{"formula": "wurtzite GaN", "sg": "P63mc", "case": "Ca on Ga's site next to Cd on Ga's site, charge +1, spin 3/2, about C1 symmetry, nucleus: Ga with 4 N at 1.92 to 1.96 Å, 1.96 Å from the atom with the most spin, the higher in isotropic coupling's size of 2 such", "xc": "DD-PBE0 on HSE06 geometries", "remark": "a state with opposed spins is lower; the ground state is unsure; the isotropic part lacks core polarization", "isotropic hyperfine parameter a(⁶⁹Ga) [MHz]": -32.4, "dipolar hyperfine coupling T(⁶⁹Ga) (A∥ = A_iso + 2T) [MHz]": 0.73}
{"formula": "beta-gallia", "sg": "C2/m, no. 12", "case": "Mg-Mg pair (Mg_Ga–Mg_Ga), charge 0, spin 1, on the Ga site with 4 O at a mean 1.84 Å and the Ga site with 6 O at a mean 2.00 Å, about C1 symmetry, nucleus: Ga with 4 O at 1.81 to 1.90 Å, 4.82 Å from the atom with the most spin", "xc": "PBEsol on HSE06 geometries", "remark": "the isotropic part lacks core polarization", "isotropic hyperfine parameter a(⁶⁹Ga) [MHz]": -27.7, "dipolar hyperfine coupling T(⁶⁹Ga) (A∥ = A_iso + 2T) [MHz]": 0.58}